First-principles data

Within HSEsol, Ca5Cd (C2/m) (remark: doubtful: it relaxed to a cell whose proportions differ from the given one's by over 8%) is found to have an electronic density of states near the Fermi level (within about 0.2 eV) of 0.770 states/eV per atom.
Within HSE06, CaCoNiGa2 (P42/mmc) is found to have an electronic density of states near the Fermi level (within about 0.2 eV) of 0.389 states/eV per atom.
Sc4BiSe3 (No. 47) was studied in r2SCAN, where its electronic density of states near the Fermi level (within about 0.2 eV) equals 0.566 states/eV per atom.
Within MS0, CuZnGa2 (No. 63) (biaxially strained by -2% in the (010) plane) is found to have an electronic density of states near the Fermi level (within about 0.2 eV) of 0.242 states/eV per atom.